Computed values

Sr2TiNbO6 (#123) | SevenNet-0 (machine-learned potential) | bulk modulus: 165 GPa
PtAu2 (#63) | revTPSS (remark: doubtful) | electronic density of states near the Fermi level (within about 0.2 eV): 0.387 states/eV per atom